DFT results

Ca$_2$SnSe$_6$O, two-dimensional (2D) nanosheet | PBE | average nearest-neighbor distance ⟨d$_{NN}$⟩ 2.460 Å | separation of the outermost nuclei along the surface normal 4.123 Å | cell parameter a 7.435 Å | average first-shell bond length around the Ca site 2.844 Å
BiVO$_3$ (space group P4mm), in the BiNiO$_3$ lattice | PBE | average nearest-neighbor distance ⟨d$_{NN}$⟩ 1.974 Å | avg. NN distance at the V site (5 neighbors) 1.916 Å
HfNb$_2$CN$_2$ (space group I4mm), in the TiNb$_2$CN$_2$ lattice | PBE | average nearest-neighbor distance ⟨d$_{NN}$⟩ 2.151 Å | avg. NN distance at the Hf site (6 neighbors) 2.189 Å
IrCuAl$_3$ (space group P3m1), in the CoCuAl$_3$ lattice | PBEsol | average nearest-neighbor distance ⟨d$_{NN}$⟩ 2.403 Å | avg. NN distance at the Ir site (11 neighbors) 2.548 Å